Simulation summary

| compound | space group | system | method | result |
|---|---|---|---|---|
| trigonal Na₂ZnSiSe₄ | P3̄m1 | using the Ag₂ZnSiSe₄ cell parameters | DFT-LDA | calculated energy gap 0.00 eV |
| cubic LiCaPb₂ | F4̄3m | - | DFT (PBEsol) | cell volume per atom 27.6 Å³/atom |
| W3Ru | Pm-3n | - | DFT (PBE) | formation enthalpy 0.08 eV/atom |
| cubic RhCoAl₂ | Fm3̄m | - | DFT (r2SCAN) | wavenumber of the lowest-lying optical phonon at the Brillouin zone centre (negative if imaginary) 227.7 1/cm |